Calculated properties

C13H18N2O3Sn [P-1] | r²SCAN+rVV10 | E_form -0.19 eV atom⁻¹
ScPd3Sn2 [Cmmm] | r2SCAN | Sn 5p PDOS per atom integrated over occupied states 2.7 | occupied Sn 5p band centre relative to E_F -3.72 eV